Simulation summary

A Zn atom (neighbours O at 1.96, 1.97, 1.98 and 2.01 Å; nearest metal Zn at 2.89 Å; 5.02 Å from the defect) at an O vacancy (charge +1; the missing O was bonded to 2 In and 1 Ga; nearest metals Ga at 1.9 Å, In at 2.0 Å, In at 2.5 Å, Ga at 3.3 Å and In at 3.7 Å) in reduced-density amorphous InGaZnO4 (ρ = 4.75 g cm⁻³) was studied in DFT (r2SCAN) (remark: a learned potential made the glass; this form is never the stable one in HSE06), where its net s spin on the atom (in its PAW sphere) equals 0.003 electrons, its net p spin on the atom (in its PAW sphere) equals 0.003 electrons and its net d spin on the atom (in its PAW sphere) equals 0.002 electrons.
An In atom (neighbours O at 2.03, 2.10, 2.13, 2.23 and 2.31 Å; nearest metal Ga at 2.86 Å; 4.9 Å from the defect) at an O vacancy holding one H (charge 0; as H on metal; the missing O was bonded to 1 In and 2 Ga; nearest metals Ga at 1.9 Å, In at 2.1 Å, Ga at 2.6 Å, Zn at 2.7 Å and In at 3.3 Å) in a-In–Ga–Zn–O with cation ratio In:Ga:Zn = 1:2:1 was studied in DFT (r2SCAN) (remark: a learned potential made the glass; this form is never the stable one in HSE06), where its net s spin on the atom (in its PAW sphere) equals 0.003 electrons, its net p spin on the atom (in its PAW sphere) equals 0.003 electrons and its net d spin on the atom (in its PAW sphere) equals 0.001 electrons.
An In atom (neighbours O at 2.03, 2.05, 2.06, 2.17 and 2.37 Å; nearest metal Zn at 3.23 Å; 3.92 Å from the defect) at an O vacancy (charge +1; the missing O was bonded to 1 In, 1 Ga and 2 Zn; nearest metals Zn at 2.2 Å, Ga at 2.3 Å, In at 2.5 Å, Zn at 2.7 Å and Zn at 2.9 Å) in a-In–Ga–Zn–O with cation ratio In:Ga:Zn = 1:1:2 was studied in DFT (r2SCAN) (remark: a learned potential made the glass; this form is never the stable one in HSE06), where its net s spin on the atom (in its PAW sphere) equals 0.002 electrons, its net p spin on the atom (in its PAW sphere) equals -0.001 electrons and its net d spin on the atom (in its PAW sphere) equals 0.002 electrons.
Within DFT (r2SCAN), an O atom (neighbours Ga at 1.82 Å (which has 3 O), Ga at 1.89 Å (4 O), Zn at 2.03 Å (5 O); 2.74 Å from the defect) at an O vacancy (charge +1; the missing O was bonded to 1 In, 1 Ga and 1 Zn; nearest metals Ga at 1.7 Å, In at 2.1 Å, Zn at 2.4 Å, In at 3.5 Å and In at 3.5 Å) in a-In–Ga–Zn–O with cation ratio In:Ga:Zn = 1:1:4 (remark: a learned potential made the glass; it may ionize in a larger cell; this form is never the stable one in HSE06) is found to have a net s spin on the atom (in its PAW sphere) of 0.010 electrons and a net p spin on the atom (in its PAW sphere) of 0.053 electrons.
A Zn atom (neighbours O at 1.93, 1.97, 2.02 and 2.31 Å; nearest metal Ga at 2.87 Å; 1.96 Å from the defect) at an O vacancy (charge +1; the missing O was bonded to 2 Ga and 1 Zn; nearest metals Ga at 1.7 Å, Ga at 1.8 Å, Zn at 2.0 Å, Ga at 2.7 Å and Zn at 3.4 Å) in a-In–Ga–Zn–O with cation ratio In:Ga:Zn = 1:3:2 was studied in DFT (r2SCAN) (remark: a learned potential made the glass; this form is never the stable one in HSE06), where its net s spin on the atom (in its PAW sphere) equals 0.009 electrons, its net p spin on the atom (in its PAW sphere) equals 0.029 electrons and its net d spin on the atom (in its PAW sphere) equals 0.019 electrons.
A Ga atom (neighbours O at 1.82, 1.83, 1.84 and 1.96 Å; nearest metal Ga at 2.79 Å; 2.94 Å from the defect) at interstitial H (charge 0; as unbonded H; nearest metals Ga at 2.4 Å, Ga at 2.7 Å, Ga at 2.8 Å, Ga at 2.9 Å and Ga at 3.0 Å) in amorphous Ga2O3 was studied in LAK on r2SCAN geometries (remark: a learned potential made the glass; this form is never the stable one in HSE06), where its net s spin on the atom (in its PAW sphere) equals -0.001 electrons, its net p spin on the atom (in its PAW sphere) equals -0.001 electrons and its net d spin on the atom (in its PAW sphere) equals 0.000 electrons.
An In atom (neighbours O at 2.11, 2.13, 2.15, 2.21, 2.22 and 2.37 Å; nearest metal Ga at 3.05 Å; 4.21 Å from the defect) at interstitial H (charge 0; as H on metal; nearest metals Zn at 1.7 Å, Ga at 2.5 Å, In at 2.8 Å, Ga at 2.9 Å and In at 2.9 Å) in a-In–Ga–Zn–O with cation ratio In:Ga:Zn = 3:2:1 was studied in DFT (r2SCAN) (remark: a learned potential made the glass; this form is never the stable one in HSE06), where its net s spin on the atom (in its PAW sphere) equals -0.002 electrons, its net p spin on the atom (in its PAW sphere) equals -0.001 electrons and its net d spin on the atom (in its PAW sphere) equals 0.001 electrons.